Compound, System, Theory, Remark, Result
clean Ru(0001) surface, "reaction Hf(NMe2)4 → C8H23HfN4* + H* (by C-H scission; Hf(NMe2)4 = tetrakis(dimethylamido)hafnium) at a full inhibitor layer of bis(dimethylamino)dimethylsilane (bound by SiMe2(NMe2)2 → SiC6H17N2* + ½ H2; 1.9 per nm²), less one molecule per cell,, 1.57 nm² surface unit cell", optB88-vdW//r2SCAN+rVV10, not checked against measurements, E(adsorbed products) − E(separated reactants) -1.47 eV
amorphous SiCN:H with a hydrogen content of 39 at.% (simulation cell Si36N22C28H54), "reaction Si-N + HF → Si-F + H-N of one molecule with one Si-N bond, for cleavage of one 1.76 Å bond selected for low transition-state energy, the Si under attack bound to 1 H, 1 N and 2 C, the leaving N to 3 Si at 106° and 117° from the bond", r2SCAN on r2SCAN+rVV10 geometries, the same calculation in r2SCAN+rVV10 missed its lab check on reaction energies; the glass is a bond-switching model, "ΔrE relative to the infinitely separated molecule and glass, negative if exoergic -1.18 eV"
SiCl2CH2CHCH2(ads) → SiClCH2CHCH2(ads) + Cl(ads) on Si-terminated IrSi(011) (axes b < a < c), -, optB88-vdW//rev-vdW-DF2, not checked against measurements, reaction energy with each species adsorbed separately -0.39 eV
amorphous Ta2O5 with 4.7 OH/nm², "reaction O-H* + MoCl5 → O-MoCl4* + HCl at a full inhibitor layer of bis(dimethylamino)dimethylsilane (bound by SiMe2(NMe2)2 + H* → SiC4H12N* + C2H7N; 3.1 per nm²), less one molecule per cell,, 1.27 nm² surface unit cell", optB88-vdW//r2SCAN+rVV10, not checked against measurements; one patch of a glass that a learned potential made; other bonds change too; the slab has a lower form, E(separated products) − E(separated reactants) -1.03 eV
reaction RhCp(CO)2* → RhCp(CO)* + CO* on Al/Rh-terminated RhAl(110), -, rev-vdW-DF2, this method puts whole depositions too far uphill, reaction energy with each species adsorbed separately -0.67 eV
reaction Al(acac)I2* → Al(acac)I* + I* on Al-terminated θ-CuAl2(001), acac: acetylacetonate, RPBE//rev-vdW-DF2, this method puts whole depositions too far uphill; an adsorbate has partly split; the surface itself rearranges, reaction energy with each species adsorbed separately -0.22 eV
the reaction SiCl(CH3)2* → SiClCH3* + CH3* on W(110), -, optB88-vdW//rev-vdW-DF2, not checked against measurements, reaction energy with each species adsorbed separately 0.01 eV
step in which adsorbed MoO(C2H5)F3 and adsorbed H react to give adsorbed MoOF3 and adsorbed C2H6 on Mo(110), -, rev-vdW-DF2, this method puts whole depositions too far uphill, reaction energy with each species adsorbed separately 0.12 eV
clean Co(0001) surface, "reaction hexyne → C6H9* + H* (by C-H scission; hexyne = 3-hexyne), 0.84 nm² surface unit cell", rev-vdW-DF2//r2SCAN+rVV10, not checked against measurements, "ΔE_rxn (separated reactants → adsorbed products, surface annealed) -2.77 eV"
surface reaction AlH(CH3)2(ads) + TaCl5(ads) → AlH(CH3)2Cl(ads) + TaCl4(ads) on Al-terminated Al3Ta(110), -, RPBE//rev-vdW-DF2, this method puts whole depositions too far uphill; the program warned about an electronic state, reaction energy with each species adsorbed separately -0.95 eV
the reaction chd* → cyclo[CH2CHCHCHCHCH]* + H* on Ir(211), "chd: 1,3-cyclohexadiene", rev-vdW-DF2, not checked against measurements, reaction energy with each species adsorbed separately -0.51 eV
SiCl3* decomposition to SiCl2* + Cl* on the Si termination of C49-TiSi2(021) in the a < c < b cell setting, -, optB88-vdW//rev-vdW-DF2, not checked against measurements, reaction energy with each species adsorbed separately -0.50 eV
"Si(100)-(2×1), with one H on each dimer atom", "etch step (*Si)2(*SiH)SiF + F(g) → (*Si)2SiF2 + *SiH• (F• breaking the Si-Si dimer bond), 1.18 nm² cell", ωB97M-V//r2SCAN+rVV10, not checked against measurements, reaction energy from the separated reactants to the product -3.93 eV
the reaction Rh(EtCp)(cod)* + H* → Rh(cod)* + EtCpH* on Rh(111), "EtCpH: 1-ethylcyclopentadiene, cod: 1,5-cyclooctadiene", optB88-vdW//rev-vdW-DF2, this method puts whole depositions too far uphill, reaction energy with each species adsorbed separately -1.55 eV
cyclo[C(CH2CH3)(SiI2)CHCHCHCH](ad) → C2H5C5H4(ad) + SiI2(ad) step on the mixed Ru/Si termination of CsCl-type RuSi(110), -, RPBE//rev-vdW-DF2, not checked against measurements, reaction energy with each species adsorbed separately 0.75 eV
clean SrO-terminated (001) surface of tetragonal SrTiO3, "etch step *OH + *OH → *O + H2O(g) (H2O forming from OH and a neighbouring OH; once the site has reacted with 2 HCl), surface unit cell of 1.21 nm²", r2SCAN+rVV10, not checked against measurements; the initial surface may have a lower form, ΔE to the separated products 1.54 eV
OSG (SiCOH) with one methyl group per Si atom (modeled as Si22C22O33H66), "reaction Si-O + HCl → Si-Cl + H-O of one molecule with one Si-O bond, at one 1.64 Å bond picked for a low transition state, with the attacked Si bonded to O at 1.62, O at 1.64, O at 1.65 and C at 1.84 Å, and the leaving O to 2 Si at an angle of 127° to the bond", r2SCAN+rVV10, this method missed its lab check on reaction energies; the glass is a bond-switching model, "ΔrE relative to the infinitely separated molecule and glass, negative if exoergic -0.01 eV"
"*SiFCH3 → *SiCH3 + *F on t-WSi2(112) (tetragonal phase, Si-terminated)", -, RPBE//rev-vdW-DF2, not checked against measurements, reaction energy with each species adsorbed separately -0.37 eV
amorphous Al2O3 with 7.2 OH/nm², "reaction Mo(CO)6 → Mo(CO)5* + CO at a full inhibitor layer of butylamine (bound by BuNH2 + OH* → C4H10N* + H2O; 3.6 per nm²), 1.11 nm² surface unit cell", r2SCAN+rVV10, not checked against measurements; one patch of a glass that a learned potential made; the separated products may be too high; the slab has a lower form, E(separated products) − E(separated reactants) 0.70 eV
non-crystalline In2O3, "reaction In-O + H2O → In-OH + H-O of one molecule with one In-O bond, local geometry of one site picked for low-energy transition and final states: 2.07 Å bond from the attacked In (5 O ligands) to the leaving O (bound to 3 In, angles to the bond 90° and 143°)", r2SCAN+rVV10, this method missed its lab check on reaction energies; a learned potential made the glass; other bonds change too; the search is unsure in glasses with a metal; the attacked bond doesn't fully break, "ΔrE relative to the infinitely separated molecule and glass, negative if exoergic -0.64 eV"
otherwise H-covered Si(001)-2×1, "reaction Cl* + H* → HCl(g) (recombinative desorption) at facing atoms of two dimer rows (Ge-Cl and Ge-H), 2.36 nm² cell", HSE06-D3(BJ)//r2SCAN+rVV10, "not checked against measurements; a state with two lone dangling bonds may have a lower, spin-polarized form", E_rxn to fully separated products 2.46 eV
"hydroxylated monoclinic ZrO2(-111), with 4.5 bridging OH per nm²", "reaction O-H* + Hf(NMe2)4 → O-Hf(NMe2)3* + HNMe2 (Hf(NMe2)4 = tetrakis(dimethylamido)hafnium) at a full inhibitor layer of acetic acid (bound by AcOH + OH* → C2H3O2* + H2O; 4.5 per nm²), less one molecule per cell,, 1.33 nm² cell", HSE06-D3(BJ)//r2SCAN+rVV10, not checked against measurements, E(adsorbed products) − E(separated reactants) -1.52 eV; E(separated products) − E(separated reactants) -2.04 eV
"amorphous Si2N2O with 1.7 NH2, 3.4 OH and 3.4 NH per nm²", "reaction GeH4 → GeH3* + H* (with the H going to the surface's N or O, opening one of the surface's Si-N bonds), 1.18 nm² cell", r2SCAN+rVV10, not checked against measurements; its edge-sharing tetrahedra may be unusually reactive; one patch of a glass that a learned potential made; the slab has a lower form, E(adsorbed products) − E(separated reactants) -0.15 eV
β-Si3N4(0001) with 6.0 OH and 6.0 NH per nm², "reaction O-H* + RuO4 → O-RuO3(OH)*, 1.50 nm² cell", optB88-vdW//r2SCAN+rVV10, not checked against measurements; the slab has a lower form, "ΔE_rxn (separated reactants → adsorbed products, surface annealed) 0.46 eV"
reaction Al(C2H5)(EtCp)* → Al(C2H5)* + (EtCp)* on Al/Ni-terminated NiAl(110), -, RPBE//rev-vdW-DF2, this method puts whole depositions too far uphill, reaction energy with each species adsorbed separately 0.08 eV
m-HfO2(-111) fluorinated to 18.3 F per nm², "ligand transfer F* + SiCl4 → Cl* + SiFCl3, which hands Cl to a top Hf atom (originally bonded to 5 F and 3 O), surface unit cell of 1.31 nm²", HSE06-D3(BJ)//r2SCAN+rVV10, "not checked against measurements; other bonds change too; the product has a lower form; the starting site has a lower form; the surface is metastable, as it has a lower form", energy of reaction between the separated reactants and the separated products 0.66 eV; energy to desorb the gaseous product 0.92 eV
organosilicate glass (SiCOH) with CH2 as a quarter of its bridges (modelled as Si32C16O48H32), "reaction Si-O + NH3 → Si-NH2 + H-O of one molecule with one Si-O bond, at one 1.62 Å bond picked for a low transition state, with the attacked Si bonded to 4 O, and the leaving O to 2 Si at an angle of 135° to the bond", rev-vdW-DF2 on r2SCAN+rVV10 geometries, the same calculation in r2SCAN+rVV10 missed its lab check on reaction energies; the glass is a bond-switching model, "ΔrE relative to the infinitely separated molecule and glass, negative if exoergic 0.33 eV"
the reaction Ti(N(CH3)2)2Cl2* + H* → Ti(N(CH3)2)2Cl* + HCl* on Al-terminated γ-TiAl(110), -, optB88-vdW//rev-vdW-DF2, this method puts whole depositions too far uphill, reaction energy with each species adsorbed separately 1.94 eV
bare Cu(111), "reaction HfCp(NMe2)3 → C11H22HfN3* + H* (by C-H scission; HfCp(NMe2)3 = (cyclopentadienyl)tris(dimethylamido)hafnium) at a full inhibitor layer of 1,3-dimethylimidazol-2-ylidene (bound by IMe → C5H7N2* + ½ H2; 3.4 per nm²), 1.48 nm² cell", optB88-vdW//r2SCAN+rVV10, "not checked against measurements; a product has no bond to the surface, and might desorb; the inhibitors move aside, over an unknown barrier", E(adsorbed products) − E(separated reactants) 0.48 eV
splitting of CHCHC* into CHC* + CH* on the mixed hafnium/nitrogen-terminated HfN(100) surface, -, optB88-vdW//rev-vdW-DF2, not checked against measurements; the program warned about an electronic state, reaction energy with each species adsorbed separately 0.83 eV
amorphous MgSiO3, "reaction Mg-O + HF → Mg-F + H-O of one molecule with one Mg-O bond, at one 2.35 Å bond picked as typical, with the attacked Mg bonded to 6 O, and the leaving O to 1 Si and 3 Mg at angles of 79°, 113° and 126° to the bond", r2SCAN+rVV10, this method missed its lab check on reaction energies; a learned potential made the glass; other bonds change too; the search is unsure in glasses with a metal; the molecule falls apart with no barrier, "ΔrE relative to the infinitely separated molecule and glass, negative if exoergic -0.66 eV"
the reaction SiHCH3* → SiCH3* + H* on Si-terminated Mo3Si(110), -, r2SCAN+rVV10//rev-vdW-DF2, not checked against measurements, reaction energy with each species adsorbed separately 0.23 eV